With scalar-relativistic r²SCAN, we obtain for a neutral Co atom interacting with a neutral Nb atom in vacuum (lowest state found, E$_{int}$/V$_{nn}$, with V$_{nn}$ the nuclear repulsion energy) (remark: not checked against measurements; r2SCAN's free Co atom has a configuration that isn't the lowest in CCSD(T)) a Coulomb screening function at an internuclear distance of 1.5 Å of 0.000309, a Coulomb screening function at an internuclear distance of 1.6 Å of 4.34e-05, a Coulomb screening function at an internuclear distance of 1.8 Å of -0.000196 and a Coulomb screening function at an internuclear distance of 2 Å of -0.000288.
Calculations on an isolated pair of neutral O and Mn atoms (lowest electronic state found, the interaction energy over the bare nuclei's repulsion) with scalar-relativistic r²SCAN (remark: not checked against measurements) yield a Coulomb screening function at an internuclear distance of 0.9 Å of 0.0110, a Coulomb screening function at an internuclear distance of 1 Å of 0.00671, a Coulomb screening function at an internuclear distance of 1.1 Å of 0.00362, a Coulomb screening function at an internuclear distance of 1.2 Å of 0.00121, a Coulomb screening function at an internuclear distance of 1.3 Å of -0.000554 and a Coulomb screening function at an internuclear distance of 1.4 Å of -0.00170.
Calculations on an isolated pair of neutral B and O atoms (lowest electronic state found, the interaction energy over the bare nuclei's repulsion) with scalar-relativistic r²SCAN (remark: not checked against measurements) yield a Coulomb screening function at an internuclear distance of 0.05 Å of 0.726, a Coulomb screening function at an internuclear distance of 0.07 Å of 0.653, a Coulomb screening function at an internuclear distance of 0.1 Å of 0.563, a Coulomb screening function at an internuclear distance of 0.125 Å of 0.499, a Coulomb screening function at an internuclear distance of 0.15 Å of 0.441 and a Coulomb screening function at an internuclear distance of 0.2 Å of 0.345.
With scalar-relativistic r²SCAN, we obtain for a neutral Ca atom interacting with a neutral Ti atom in vacuum (lowest state found, E$_{int}$/V$_{nn}$, with V$_{nn}$ the nuclear repulsion energy) (remark: not checked against measurements; r2SCAN's free Ti atom has a configuration that isn't the lowest in CCSD(T)) a Coulomb screening function at an internuclear distance of 0.8 Å of 0.0238, a Coulomb screening function at an internuclear distance of 0.9 Å of 0.0169, a Coulomb screening function at an internuclear distance of 1 Å of 0.0125, a Coulomb screening function at an internuclear distance of 1.1 Å of 0.00904, a Coulomb screening function at an internuclear distance of 1.2 Å of 0.00655 and a Coulomb screening function at an internuclear distance of 1.3 Å of 0.00470.